* MoPd<sub>4</sub> (I4/m, #87), +1% biaxial strain in the (001) plane: HSE06 DOS near E<sub>F</sub> (about ±0.2 eV) 0.622 states/eV per atom, energy relative to the unstrained structure 1.725 meV atom⁻¹, ⟨σ<sub>∥</sub>⟩ (tension positive) 1.883 GPa